Formula; Space group; Case; Method; Result; experimental value
BaZnBiSb; I4/mmm; -; DFT (r2SCAN); magnetization M 0.00 μB/atom; -
lithium vanadium fluorophosphate; P1̄; -; r2SCAN+U; formation energy -2.74 eV/atom; -
TbIrBe₂Si; I4mm; -; DFT (PBE); "ρ 8.71 g/cm3; ΔE vs. competing phases 195 meV per atom; electronic DOS g(EF) 0.39 per eV per atom"; -
InVO4; Cmcm; temperature: 800; PET-MAD corrected by r2SCAN; maximum minus minimum axial CTE (300–800 K, MD with a DFT-corrected MLIP) 6.4 ×10⁻⁶ K⁻¹; -
ZrCuSiP; P4/nmm; -; r2SCAN+rVV10; average volume per atom 15.1 Å3/atom; -
Ba2SnAs2S6; P-3; -; hybrid DFT (HSE06); calculated band gap 2.23 eV; -
TiMnFeSi; F4̄3m; -; DFT (r2SCAN); average volume per atom 11.5 Å3/atom; -
cubic perovskite TlCrF₃; -; -; DFT (r2SCAN); calculated band gap 0.00 eV; -
B1 lanthanum monoselenide; -; -; the RPA on formation and cohesion (on PBE's orbitals); RPA-calculated E_form -2.09 eV/atom; formation enthalpy = -405 kJ/mol (cubic, 298 K)
CuMnO3; P-1; -; DFT (r2SCAN); magnetization M 0.40 μB/atom; -
KAu₂Tl; Fm3̄m; -; DFT (PBE); formation energy -0.08 eV/atom; -
WOI₃; P4₂/mnm; -; r2SCAN+U+rVV10; "ρ 6.33 g/cm3; ΔE vs. competing phases -38 meV per atom"; -
BHF₂; P4₁2₁2; -; hybrid DFT (HSE06); calculated band gap 9.29 eV; -
Cs₄CoO₂F₃; P4/nmm; -; DFT (r2SCAN); "ρ 5.00 g/cm3; ΔE vs. competing phases 61 meV per atom; cohesive energy of the solid 3.81 eV/atom"; -
TaWB₂; Pnma; -; DFT (PBE); average volume per atom 10.9 Å3/atom; -
L12 TiRh₃; -; -; DFT (PBE); formation energy -0.63 eV/atom; -